Computed values

r2SCAN gives As substituting for Se (next to 1 Hf and 2 Ta) in a sheet of HfTaPtSe6 (1 in 18) (remark: doubtful: it includes the strain energy of another functional's geometry) a substitution energy of 0.95 eV.

LDA gives Pb substituting for In in MnIn2TiO6 (P-6m2) (1 in 6) a substitution energy of 0.55 eV.

PET-OMat-S (machine-learned potential) gives Sn substituting for Ga (6-fold site) in Ga3Te4 (I41/amd) (1 in 12) a substitution energy of 0.09 eV.

PBEsol+D3(BJ) gives zinc-site gallium (next to 4 S) in ordered ZnS$_{0.6}$Se$_{0.4}$ (I-4m2) (on 1 of 25 sublattice sites) (remark: doubtful: it includes the strain energy of another functional's geometry) a substitution energy of 1.36 eV.

revTPSS predicts that tantalum-site germanium in Ba$_{2}$RuTaO$_{6}$ (Fm-3m) (on 1 of 4 sublattice sites) (remark: doubtful: it includes the strain energy of another functional's geometry) has a substitution energy of 5.27 eV.

PBE+D3 predicts that bromine-site sulfur in ordered AlSeCl$_{0.5}$Br$_{0.5}$ (Pmm2) (-1.2% biaxial strain in the (001) plane (indexed on the ordered cell), 1 in 4) has a substitution energy of 1.23 eV.

LDA predicts that tantalum-site bismuth in TaNb$_{2}$C$_{3}$ (Immm) (biaxially strained by +2% in the (001) plane ({110} in cubic notation), substituted fraction 1/5) has a substitution energy of 7.06 eV.

rev-vdW-DF2 predicts that sulfur-site bismuth (next to 3 Mo) in MoZrS$_{4}$ (P-6m2) (on 1 of 16 sublattice sites) (remark: doubtful: it includes the strain energy of another functional's geometry) has a substitution energy of 1.93 eV.